Simulation summary

According to r²SCAN+rVV10, polar orthorhombic (Pca21) ZrO2 with Ti on 6.25% of the cation sites ((001) film at -2% biaxial strain, one quasi-random Zr30Ti2O64 cell, uniform polarization reversal through the tetragonal structure) has a mean anion–cation relative displacement of 0.612 Å and an effective charge per anion over the polarization reversal path of -2.05 e.
At the r²SCAN+rVV10 level, wurtzite Al0.75Sc0.25N with 12.5% La on the cation sublattice (stress-free, single Al30Sc12La6N48 special quasirandom structure, collective polarization reversal through the hexagonal-BN-like intermediate) shows a mean anion–cation relative displacement of 1.100 Å and an effective charge per anion over the polarization reversal path of -2.99 e.